Computed values

Formula & Symmetry & Functional & Remark & Result \\
\hline
Tl2HgPdCl6 & C2/m & r2SCAN+rVV10 & - & calculated least direct gap with spin-orbit coupling 1.55 eV \\
CsCeSiSe4 & P212121 & r2SCAN+rVV10 & - & field gradient Vzz (Cs) 5.99 ×10²¹ V/m²; field gradient's asymmetry (Cs) 0.32; quadrupole coupling size (Cs) 0.497 MHz; highest NQR line (Cs) 0.105 MHz; field gradient Vzz (Si) -0.90 ×10²¹ V/m²; field gradient's asymmetry (Si) 0.37 \\
AgMnS2 & Cm & DFT (r2SCAN) & - & mean Bader basin volume (Ag) 20.9 Å³; mean Bader basin volume (Mn) 10.0 Å³; mean Bader basin volume (S) 22.0 Å³ \\
C10H20Cl3NbO2 & P-1 & r2SCAN+rVV10 shifted to the HSE06 gap & - & onset of direct absorption at 1 per μm 4.16 eV; calculated onset above band gap 0.78 eV; onset of direct absorption at 10 per μm 4.98 eV; direct absorption at 589 nm 0.00 per μm; efficiency of an ideal solar cell 0.5 μm thick by direct absorption 0.2 % \\
K2WSe4 & Pnma & r2SCAN+rVV10 & - & volume 30.8 Å³ per atom \\
Ac2PH2Br & No. 164 & DFT (r2SCAN) & - & field gradient Vzz (Ac) 26.9 ×10²¹ V/m²; field gradient's asymmetry (Ac) 0.00; field gradient Vzz (P) -0.131 ×10²¹ V/m²; field gradient's asymmetry (P) 0.00; field gradient Vzz (H) -0.32 ×10²¹ V/m²; field gradient's asymmetry (H) 0.00 \\
CeAmCl6 & No. 174 & r2SCAN+U & - & sizes of spin moments (with spin-orbit coupling, Ce) 0.97 μB; sizes of spin moments (with spin-orbit coupling, Am) 5.66 μB; net spin moment (with spin-orbit coupling) 6.82 μB per formula unit \\
SrCaPtZn & Amm2 & DFT (r2SCAN) & - & shear modulus 19.8 GPa; Young's modulus 51.6 GPa; Poisson ratio 0.30; density 6.08 g/cm³; hydrostatic bulk modulus 42.7 GPa; universal anisotropy index 0.14 \\
La5Cu2Ag5 & No. 12 & DFT (r2SCAN) & - & formation energy -0.22 eV per atom \\
Rb3MnSc3S8 & R-3m & r2SCAN+rVV10 & - & magnetic moment 0.00 μB per atom \\
ScRhPtIn & No. 119 & DFT (r2SCAN) & - & nearest neighbours (Rh–In) 2.82 Å; nearest neighbours (Sc–Pt) 2.82 Å; nearest neighbours (Sc–Rh) 2.82 Å \\
VAu8 & No. 139 & DFT (r2SCAN) & - & states at Fermi level with spin-orbit coupling 0.53 per eV per atom \\
La6FeBi2 & No. 225 & r2SCAN+rVV10 & - & field gradient Vzz (La) 10.2 ×10²¹ V/m²; field gradient's asymmetry (La) 0.00; quadrupole coupling size (La) 50.8 MHz; highest NQR line (La) 10.9 MHz; field gradient Vzz (Fe) 0.00 ×10²¹ V/m²; field gradient Vzz (Bi) 0.00 ×10²¹ V/m² \\
Y4InTe2Se & P2/m & r2SCAN+rVV10 & - & calculated band gap 0.00 eV \\
LaMg4Ir & No. 51 & DFT (r2SCAN) & metallic, and in good metals electrons carry most of the heat & bulk over shear modulus 1.98; longitudinal sound speed 4.11 km/s; transverse sound speed 2.26 km/s; mean sound speed 2.52 km/s; Debye temperature 262 K; minimum lattice thermal conductivity 0.59 W/(m K) \\
BaSnRuO6 & P-31c & DFT (r2SCAN) & - & electrons per atom (filled shells, Ru 4d) 5.4; band centre from the valence band top (filled shells, Ru 4d) -4.65 eV; electrons per atom (filled shells, O 2p) 4.9; band centre from the valence band top (filled shells, O 2p) -2.73 eV \\
La3Zn2Ge & No. 164 & DFT (r2SCAN) & - & states at the Fermi level per eV per atom of its element (La 5d) 1.27; states at the Fermi level per eV per atom of its element (La 4f) 0.14; states at the Fermi level per eV per atom of its element (Zn 3d) 0.012; states at the Fermi level per eV per atom of its element (Ge 4s) 0.027; states at the Fermi level per eV per atom of its element (Ge 4p) 0.43 \\
C12H12Br2CdN4O6 & No. 43 & r2SCAN+rVV10 & - & elastic constant (C44) 4.1 GPa; elastic constant (C55) 5.4 GPa; elastic constant (C66) 6.3 GPa \\
Mg3TaRh4 & No. 166 & DFT (r2SCAN) & - & states at the Fermi level per eV per atom of its element (Ta 5d) 0.37; states at the Fermi level per eV per atom of its element (Rh 4d) 0.21 \\
MnSn & P6/mmm & DFT (r2SCAN) & - & largest spin moment within a sphere 3.54 μB \\
Au6SnGe2 & No. 12 & DFT (r2SCAN) & - & volume 19.9 Å³ per atom \\
AgCuF4 & I4/mcm & r2SCAN+U & - & spin polarisation at Fermi level -100 % \\
Pd8PtSb2 & No. 12 & DFT (r2SCAN) & - & mean interband ε2 from 800 to 2500 nm 48 \\
La2Pt4In3Sn & No. 115 & DFT (r2SCAN) & - & formation energy -0.90 eV per atom \\